formula; space group; system; functional; remark; result; expt.
monoclinic zirconia; P2_1/c, no. 14; copper substitutional on zirconium, charge +1, spin 1, about C1 symmetry, nucleus: Cu with 4 O at 1.80 to 1.84 Å, part of the defect, 1.84 Å from the atom with the most spin; hybrid DFT (HSE06); a lower, rearranged state exists; "Voronoi spin population of the atom 0.005 electrons; s-orbital spin population in the atom's PAW sphere -0.004 electrons; local p-channel spin population (PAW-sphere projection) -0.004 electrons; N_d↑ − N_d↓ in the atom's PAW sphere 0.014 electrons"; -
a-TiO2 with an OH site density of 4.1 sites/nm²; -; reaction O-H* + Ru(tmm)(CO)3 → O-Ru(CO)3(tmm·H)* (Ru(tmm)(CO)3 = tricarbonyl(trimethylenemethane)ruthenium), simulation cell cross-section 1.46 nm²; optB88-vdW//r2SCAN+rVV10; "r2SCAN+rVV10 missed its lab check on barriers; one patch of a glass that a learned potential made"; "reaction barrier from the adsorbed state 1.08 eV; energy of the transition state with respect to the separated reactants 0.10 eV"; -
zirconium carbide (ZrC); Fm-3m, no. 225; vacancy-mediated migration of copper, occupying the C lattice site, associated with a missing C atom; PBEsol on r2SCAN geometries; "not checked against measurements; activation energies built on it missed their lab check"; "migration energy for three-dimensional diffusion 2.93 eV; highest saddle-point energy for solute jumps, relative to the most stable solute–vacancy pair 1.51 eV"; -
a-GaZnO (Ga:Zn = 1:2); -; "H atom (neighbours Zn at 1.72 Å (which has 5 O), Ga at 1.95 Å (4 O); nearest O at 2.28 and 2.29 Å) with the most spin in its sphere at interstitial H (charge 0; as H on metal; nearest metals Zn at 1.7 Å, Ga at 1.9 Å, Ga at 2.7 Å, Zn at 2.9 Å and Ga at 2.9 Å)"; HSE06 on r2SCAN geometries; "a learned potential made the glass; the structure isn't a minimum in HSE06; this form is never the stable one in HSE06"; s-orbital spin population in the atom's PAW sphere 0.247 electrons; -
clean TiN(100); -; "surface Ti atom (bonded to 5 N, and to S of the adsorbate; 0.1 Å below the adsorbate-free surface's top heavy atom) beside intact adsorbed EtSH, surface coverage 0.86 nm⁻²"; r2SCAN+rVV10; -; "shortest Ti–N bond 2.07 angstrom; maximum Ti–N bond length 2.13 angstrom; substrate–adsorbate bond distance d(Ti–S) 2.68 angstrom"; -
polar orthorhombic (Pca21) ZrO2 with La on 3.12% of the cation sites and F on 1.56% of the anion sites; -; stress-free, one quasi-random Zr31LaO63F cell, single domain, axis 1 the long one and 3 along the polarization as counted from fluorite; DFT (LDA); not checked against measurements; "C11 386 GPa; C22 386 GPa; C33 363 GPa; C23 134 GPa; C13 126 GPa; C12 162 GPa"; -
aminated monoclinic HfO2(001), with 3.8 bridging NH2 and 3.8 bridging OH per nm²; -; reaction N-H* + HfCl4 → N-HfCl3* + HCl (first ligand exchange), 1.06 nm² cell; r2SCAN+rVV10; not checked against measurements; "adsorption energy prior to reaction, negative for binding -2.40 eV; overall reaction energy at the best site found, separated reactants to separated products -0.97 eV"; -
rutile phase of TiO2; -; (111) film strained to 50% of the lattice mismatch with RhO2, space group C2/m, ideal rutile axes with a ≤ b; PBEsol on r2SCAN+rVV10 geometries; "not checked against measurements; its symmetry isn't settled"; "mean Born effective charge Z*_aa of Ti 6.29 e; average Ti Born charge Z* parallel to b 6.29 e; average Born effective charge of Ti along the c axis 7.57 e; mean Born effective charge Z*_aa of O -3.15 e; average O Born charge Z* parallel to b -3.15 e; average Born effective charge of O along the c axis -3.78 e"; -
yttrium-doped HfO2 in the polar Pca2_1 phase, Y on 6.25% of cation sites with compensating V_O on 1.56% of O sites; -; stress-free, one SQS (Hf30Y2O63), homogeneous switching, polar layers become spacers and spacers become polar; DFT (r2SCAN); not checked against measurements; "energy of the switched state relative to the initial state, with the dopant sites unchanged 16.1 meV per formula unit; switched charge density along c divided by two (P_s) 47.0 μC cm⁻²"; -
Mo6/Ru(0001); -; lowest-lying isomer found, unreacted with the support; r2SCAN+rVV10; this method missed its lab check; "E_b/n relative to isolated adatoms (positive = attractive) 0.09 eV; E_(N−1) + E_1 − E_N (adsorbed clusters and isolated adatom) 0.27 eV; E/atom above the bulk metal 0.85 eV; E_b/n relative to isolated gas-phase atoms (positive = bound) 5.14 eV; reaction energy for dissociation into adsorbed fragments of 4 and 2 atoms 0.77 eV; reaction energy for dissociation into adsorbed fragments of 3 and 3 atoms 0.64 eV"; -
the gas-phase dissociative ionization e⁻ + TiCl3(OSiH3) → TiCl2(OSiH3) + Cl⁺ + 2 e⁻; -; -; B2GP-PLYP-D3(BJ)//ωB97X-D3(BJ); not checked against measurements; 0 K thermochemical limit for the reaction 16.99 eV; -
titanium disilicide (TiSi2); Fddd, no. 70; C54 phase, b < a < c, (011)[01-1] shear, all other stress components relaxed; DFT (r2SCAN); past the first instability in r2SCAN; "shortest Ti–Si bond length at peak stress among bonds present in the unstrained crystal 2.46 angstrom; d_max(Ti–Si) at peak stress over pairs that are neighbors at zero strain 3.09 angstrom; shortest Si–Si bond length at peak stress among bonds present in the unstrained crystal 2.48 angstrom; d_max(Si–Si) at peak stress over the neighbour pairs of the undeformed lattice 3.07 angstrom"; -
Mg/Zr co-substituted wurtzite-type AlN with cation fractions x_Mg = 12.5% and x_Zr = 12.5% and the dopants successively filling adjacent cation planes normal to [0001]; -; Al36Mg6Zr6N48 periodic cell, no epitaxial constraint, relaxed lattice; DFT (r2SCAN); the same calculation in r2SCAN+rVV10 missed its lab check; kt² 5.4 %; -
amorphous In-Ga oxide (In:Ga = 3:1); -; "O atom (bonded to 2 In and 1 Ga; 3.83 Å from the defect) at an O vacancy holding one H (charge +1; as H on metal; the missing O was bonded to 3 In and 1 Ga; nearest metals Ga at 1.8 Å, In at 2.3 Å, In at 2.4 Å, In at 2.8 Å and In at 3.7 Å)"; HSE06 on r2SCAN geometries; "such values missed their lab check; a learned potential made the glass"; ¹⁷O quadrupole coupling constant (C_Q) 5.52 MHz; -
MgO; Fm-3m; N on O's site, charge -1, no free-carrier scattering, 1e20 defects/cm³; r2SCAN + T-matrix and Boltzmann transport; this method missed its lab check on dopants that give free carriers; lattice thermal conductivity at 300 K with defect scattering from the mass difference only 53.7 W/m-K; -
the aqueous cleavage of the Si-O bond of Si(OH)3-OSiH3 (a cluster model of SiO2) by HF2⁻; -; 2 further explicit waters, etchant at 1 mol/L, an alternative to the lowest path found, associative path; ωB97M-V/C-PCM//B3LYP-D4; this method missed its lab check; largest free energy barrier at 25 °C measured from the reactants or any preceding minimum 42.7 kJ mol⁻¹; -
dimolybdenum nitride (Mo2N); I4_1/amd, no. 141; vacancy-mediated migration of tungsten, occupying the Mo lattice site, associated with a missing Mo atom; DFT (r2SCAN); "this method missed its lab check; the host's order may not be its lowest; the perfect host can distort, which makes this less sure; may not be converged with the cell's size; a lower path may be missing"; activation energy of diffusion at a fixed vacancy concentration 2.93 eV; -
Si(110), with one H on each top Si atom; -; "O atom (in C2H5O2; bonded to C, and to Si of the surface) of reacted acetic acid (turned into C2H5O2 (with H from the slab, on Si)), coverage 0.80 per nm²"; r2SCAN ΔSCF on r2SCAN+rVV10 geometries; other products may be lower; O 1s core-electron binding energy (CEBE) from the adsorbate-free substrate's vacuum level on a scale anchored to one measured line 536.30 eV; -
cyclo[C(CC)CHCHCHCH](ads) → CHCHCHCHCCC(ads) on Mo(110); -; -; harmonic transition-state theory on RPBE//rev-vdW-DF2; -; "log10 k_f(200 °C) in s⁻¹ 3.6; log10 k_f(300 °C) in s⁻¹ 5.3; log10 k_f(400 °C) in s⁻¹ 6.5; log10(k_−1/s⁻¹), reverse step, T = 300 °C 3.7"; -
wurtzite ZnO; P63mc; vacancy of Zn next to interstitial H, charge -1, Cs symmetry, local vibrational mode: the 3rd highest of 5 found about its light atoms, a bend or wag of H across its bond to O; HSE06 at r2SCAN's lattice; further local modes may be missing; harmonic wavenumber 898 1/cm; -
delta-tantalum nitride; Fm-3m, no. 225; -; DFT (r2SCAN); the lattice has imaginary phonons at 295 K in one or more functionals; lattice parameter a 4.397 angstrom; a = 4.33 Å (cubic)
wurtzite Al0.75Sc0.25N with La on 2.08% of the cation sites; -; stress-free, one quasi-random Al35Sc12LaN48 cell; DFT-PBEsol; the same calculation in r2SCAN+rVV10 missed its lab check; kt² 16.9 %; -
ZnO (P63mc) with Ga on 2.08% of the Zn sites (8.8×10²⁰ cm⁻³); -; periodic array of neutral dopants, at the undoped r2SCAN lattice, no spin-orbit coupling; DFT (r2SCAN); not checked against measurements; E_F relative to the CB edge 1.061 eV; -
near-interfacial V_O in an amorphous SiO2/InGaZnO4 bilayer, both layers amorphous; -; distance to interface 2 = 4.3 Å, in a-SiO2, Si coordination number 2; hybrid DFT (HSE06); "one site in one model; one charge is only metastable; includes a wider rearrangement of the stack; not converged with the cell's size; this method missed its lab check; includes rebonding"; ΔQ (+2/0) 24.9 amu^½ Å; -